formula & case & theory & remark & E_act vs. separately adsorbed reactants [eV] \\
\hline
surface step BH₃* + F* → BH₂* + HF* on the (211) face of iridium & - & optB88-vdW//rev-vdW-DF2 & the same calculation in rev-vdW-DF2 missed its lab check; an earlier saddle may be higher & 0.64 \\
surface reaction Ti(NH)Cl₄* + H* ⟶ Ti(NH)Cl₃* + HCl* on the N/Ti-terminated TiN(100) slab & - & r2SCAN+rVV10//rev-vdW-DF2 & the same calculation in rev-vdW-DF2 missed its lab check; only an estimate, as no saddle converged; a reactant or product has no intact minimum & 1.73 \\
reaction Ta(N(CH3)2)5* + H* → Ta(N(CH3)2)4* + HN(CH3)2* on Si-terminated TaSi2(10-12) & - & RPBE//rev-vdW-DF2 & the saddle is only one stage's, and another may be higher; DFT didn't follow the whole path & 0.54 \\
Langmuir–Hinshelwood step Al(CH₃)₃Br* + MoO₂Br* → Al(CH₃)₂Br* + MoO₂(CH₃)Br* on Mo(321) & - & r2SCAN+rVV10//rev-vdW-DF2 & the same calculation in rev-vdW-DF2 missed its lab check; the program warned about an electronic state; close to its periodic image, so may depend on the cell's size; the path may rise further; only an estimate, as no saddle converged; further bonds break past the saddle & 0.40 \\
dehydrogenation of NH₃* to NH₂* by adsorbed N,N'-dimethylacetamidinate to form the adsorbed amidine on Ru(0001) & HMe-amd: N,N'-dimethylacetamidine, Me-amd: N,N'-dimethylacetamidinate & r2SCAN+rVV10//rev-vdW-DF2 & the same calculation in rev-vdW-DF2 missed its lab check & 0.78 \\
the reaction CH3CH(CH3)NC(CH3)NC(CH2)CH3* + O* → CH3CH(CH3)NC(CH3)NC(CH2)CH2* + OH* on Cu(111) & - & optB88-vdW//rev-vdW-DF2 & the same calculation in rev-vdW-DF2 missed its lab check & 0.40 \\
Langmuir–Hinshelwood step RuF* + H* → Ru* + HF* on Al-terminated RuAl(100) & - & rev-vdW-DF2 & this method missed its lab check; an earlier saddle may be higher & 1.29 \\
surface step WO₂Cl₂* + Zn* → WO₂Cl* + ZnCl* on the (110) face of tungsten & - & r2SCAN+rVV10//rev-vdW-DF2 & the same calculation in rev-vdW-DF2 missed its lab check; a pose with a barely broken bond is lower; only an estimate, as no saddle converged & 0.29 \\
reaction Rh(acac)(cod)* + O* → Rh(cod)* + CH3C(O)2CHC(CH3)O* on Rh(111) & acac: acetylacetonate, cod: 1,5-cyclooctadiene & RPBE//rev-vdW-DF2 & the saddle is only one stage's, and another may be higher; DFT didn't follow the whole path & 1.15 \\
surface step H₂O₂* + Cl* → OOH* + HCl* on the (111) face of nickel & - & r2SCAN+rVV10//rev-vdW-DF2 & the same calculation in rev-vdW-DF2 missed its lab check; only an estimate, as no saddle converged; a reactant or product has no intact minimum & 0.94 \\
surface reaction NH₃(ads) + O(ads) → NH₂(ads) + OH(ads) on Si-terminated hexagonal MoSi₂(101̄1) & - & rev-vdW-DF2 & this method missed its lab check; a lower minimum lies just before the saddle & 0.00 \\
reaction Ti(Cp)* + H* → Ti* + CpH* on Al-terminated Al3Ti(110) & - & RPBE//rev-vdW-DF2 & the saddle is only one stage's, and another may be higher; DFT didn't follow the whole path & 2.78 \\
the reaction Co(Me-amd)2* + O* → Co(CH3NC(CH3)NCH2)(Me-amd)* + OH* on Co(0001) & Me-amd: N,N'-dimethylacetamidinate & rev-vdW-DF2 & this method missed its lab check & 1.15 \\
surface reaction AlH(CH₃)₂* + TiI₄* → AlH(CH₃)₂I* + TiI₃* on the Al-terminated γ-TiAl(110) surface & - & rev-vdW-DF2 & this method missed its lab check; an adsorbed state has a lower form, perhaps behind a barrier; close to its periodic image, so may depend on the cell's size; only an estimate, as no saddle converged; the top lies below the separated reactants or products & -1.40 \\
the reaction AlH(CH3)2Cl* + NiCl* → Al(CH3)2Cl* + NiHCl* on Al/Ni-terminated NiAl(110) & - & RPBE//rev-vdW-DF2 & only an estimate, as no saddle converged & 0.35 \\
surface reaction NbI₅(ads) + SiH₃(ads) → NbI₄(ads) + SiH₃I(ads) on Si-terminated NbSi₂(101̄2) & - & optB88-vdW//rev-vdW-DF2 & the same calculation in rev-vdW-DF2 missed its lab check; only an estimate, as no saddle converged & 0.94 \\